First-principles data

tetragonal Sc4RuIr (I422, no. 97) (at a pressure of 4 GPa) was studied in rev-vdW-DF2, where its calculated bandgap energy equals 0.00 eV.
cubic In3S4 (Fd-3m, no. 227) (+0.5% uniaxial strain parallel to [001]) was studied in PBEsol, where its DOS within ~0.4 eV of EF equals 0.326 states/eV per atom, its strain energy equals 0.036 meV atom⁻¹ and its uniaxial tensile stress (negative in compression) equals 0.132 GPa.
Within r²SCAN, Co2Pt2Ni3 (R-3m) (-1.2% uniaxial strain along [1-100]) is found to have a magnetic moment per atom of 0.96 μB per atom.
monoclinic TaSn2PtS8 (P2/m, no. 10) was studied in rev-vdW-DF2, where its formation enthalpy equals -0.59 eV per atom.
orthorhombic HfZr2TiN4 (Fmmm, no. 69) was studied in PBEsol, where its DOS within ~0.4 eV of EF equals 0.353 states/eV per atom and its energy relative to the ordered Pmmm structure equals -9.535 meV atom⁻¹.
Within r²SCAN+D4, hexagonal Kr (P6_3/mmc, no. 194) is found to have a cell volume per atom of 45.8 Å³/atom.
tetragonal HfNbV2N4 (P4/mmm, no. 123) was studied in r²SCAN, where its cell volume per atom equals 10.4 Å³/atom.
Within rVV10, monoclinic C6H10Te6 (C2, no. 5) (at a pressure of 6 GPa) is found to have a cell volume per atom of 13.1 Å³/atom.
PbMoSe4 (P-1) was studied in PBEsol, where its bulk modulus K equals 38 GPa.
trigonal NiPtO4 (P-3m1, no. 164) (-1% uniaxial strain parallel to [0001]) was studied in r²SCAN+rVV10, where its average transverse strain equals 0.084 %.
B20 CrGe (-0.75% uniaxial strain parallel to [111]) was studied in r²SCAN, where its calculated bandgap energy equals 0.00 eV.
Within PBEsol, triclinic Li4In2Al2Se3S5 (P1, no. 1) is found to have a cell volume per atom of 22.1 Å³/atom.
Within GAM, orthorhombic Ga2AlP3 (C222, no. 21) is found to have a formation enthalpy of -0.25 eV per atom.
Within PBEsol, rhombohedral HgIn4Sb4Se (R3m, no. 160) (+1.6% uniaxial strain parallel to [11-20]) is found to have a strain energy of 1.217 meV atom⁻¹ and a uniaxial tensile stress (negative in compression) of 0.770 GPa.
Within PET-OMAD-S (machine-learned potential), monoclinic Cd4ZnSTe4 (Cm, no. 8) is found to have a cell volume per atom of 30.7 Å³/atom.
monoclinic Ga4SeS3 (Pm, no. 6) was studied in HSE06+D3, where its cell volume per atom equals 22.9 Å³/atom.